Computed values

| formula | symmetry | system | functional | remark | formation energy [eV] |
|---|---|---|---|---|---|
| Y4Bi3 | I-43d | neutral Bi-on-Y antisite, 28-atom cell, Y-rich | GGA-PBEsol | - | 3.52 |
| RhZn2Ga intermetallic | P63/mmc | neutral carbon interstitial (C_{i}), 32-atom cell, from the pure elements | HSE | doubtful: it includes the strain energy of another functional's geometry | 1.98 |
| AlSi2O6 | C222 | neutral aluminum-site vacancy (V_{Al}), 36-atom cell, from the pure elements | GGA-PBEsol | - | 14.80 |
| hafnium zirconium niobium sulfide (Hf2Zr2NbS10) | P-3m1 | neutral hafnium-site vacancy (V_{Hf}), 45-atom cell, from the pure elements | rVV10 | doubtful: the cells may differ in a second way, such as a distortion that only some of them made, so their differences needn't come from the stated change | 7.10 |
| lead niobium oxide (PbNbO3) | Pm-3m | neutral niobium-site vacancy (V_{Nb}), 40-atom cell, from the pure elements | GGA-PBEsol | - | 2.20 |
| indium gallium aluminum nitride (InGa5Al2N8) | C222 | neutral nitrogen on the gallium site (N_{Ga}) (site 2 of 3), 32-atom cell, from the pure elements | r2SCAN+SOC | doubtful: it includes the strain energy of another functional's geometry | 7.40 |
| YbBi2O4Br | P4/mmm | neutral interstitial bromine (Br_{i}), 32-atom cell, from the pure elements | SevenNet-l3i5 (machine-learned potential) | doubtful: the result may have an error that comes from the set-up or the analysis | 2.35 |
| Hf2MnIr intermetallic | Fm-3m | neutral manganese-site vacancy (V_{Mn}), 32-atom cell, from the pure elements | GGA-PBEsol | - | 0.60 |
| BeCdGe2As4 | I-4 | neutral Li interstitial, 32-atom cell, from the pure elements | SG4 | doubtful: it includes the strain energy of another functional's geometry | -0.28 |
| Hf5Co2Sb | Fmmm | neutral Hf-on-Co antisite, 32-atom cell, from the pure elements | HSE | doubtful: it includes the strain energy of another functional's geometry | 2.15 |
| Ba4PtPd2 intermetallic | I-42d | neutral palladium-site vacancy (V_{Pd}), 28-atom cell, from the pure elements | HSE | doubtful: it includes the strain energy of another functional's geometry | 1.12 |
| rubidium potassium copper arsenide (RbK2Cu3As2) | R-3m | neutral arsenic-site vacancy (V_{As}), 32-atom cell, from the pure elements | HSE | doubtful: it includes the strain energy of another functional's geometry | 3.54 |
| titanium cobalt boride (Ti3Co5B2) | P4/mbm | neutral cobalt on the boron site (Co_{B}), 40-atom cell, from the pure elements | HSE | doubtful: it includes the strain energy of another functional's geometry | 2.38 |
| MnRhCoZn | F-43m | neutral Co-on-Zn antisite, 32-atom cell, from the pure elements | r2SCAN+rVV10 | - | 0.17 |
| Sr2CuO2Cl2 | I4/mmm | neutral O vacancy, 35-atom cell, from the pure elements | r²SCAN | - | 2.99 |
| CoAl2 intermetallic | P4/mmm | neutral interstitial cobalt (Co_{i}), 24-atom cell, Al-rich | r²SCAN | - | 0.48 |
| Pt5Ag6 intermetallic | Cm | neutral silver-site vacancy (V_{Ag}) (site 6 of 6), 33-atom cell, Ag-rich | r²SCAN | - | 0.85 |
| hafnium zirconium nitride (Hf4Zr3N8) | C2/m | neutral boron interstitial (B_{i}), 30-atom cell, from the pure elements | r2SCAN+SOC | doubtful: it includes the strain energy of another functional's geometry | 2.64 |
| MgZnGe3O8 | Cm | neutral H interstitial, 26-atom cell, from the pure elements | HSE | doubtful: it includes the strain energy of another functional's geometry | 2.30 |
| magnesium lead tin selenide (Mg2PbSnSe4) | Pmm2 | neutral tin on the magnesium site (Sn_{Mg}) (site 1 of 2), 32-atom cell, from the pure elements | r²SCAN | - | 2.08 |
| ordered TiSi0.5Ge1.5 | C222 | neutral germanium-site vacancy (V_{Ge}) (10-fold site), 36-atom cell, from the pure elements | PET-MAD-S 1.6 (machine-learned potential) | - | 1.12 |
| PbC2N2S2 | C2/c | neutral nitrogen-site vacancy (V_{N}), 28-atom cell, from the pure elements | AM05 | doubtful: it includes the strain energy of another functional's geometry | 2.71 |
| Hf2VS3Se3 | P1 | neutral sulfur on the hafnium site (S_{Hf}) (next to 4 S and 2 Se), 36-atom cell, from the pure elements | r2SCAN+D3(BJ) | doubtful: it includes the strain energy of another functional's geometry | 6.04 |
| tantalum tungsten sulfide (TaW2S6) | Cm | neutral sulfur-site vacancy (V_{S}) (site 2 of 6), 27-atom cell, from the pure elements | MACE-MPA-0 (machine-learned potential) | doubtful: it includes the strain energy of another functional's geometry | 2.69 |